K₄Ag₂SbBi (Amm2, #38) by DFT-PBE -> a 6.416 Å, unit-cell edge length b 10.68 Å, unit-cell parameter c 8.402 Å, ρ_calc 4.055 g cm⁻³, mean NN distance 3.185 Å, average distance from K to its 15 nearest neighbors 3.963 Å